First-principles data

Crystal  Space group  Case  Functional  Remark  Minimum Zn-O bond length in the O core [Å]  Maximum Zn–O bond length at the O core [Å]
hexagonal zinc monoxide (ZnO)  P63mc  1/6⟨20-23⟩ partial dislocation, 1/6⟨2-203⟩ partial dislocation, line along ⟨11-20⟩, fault in the (0001) plane, core configuration of lowest energy found, periodic dipoles with 13 Å between cores  r²SCAN  not checked against measurements  1.86  2.13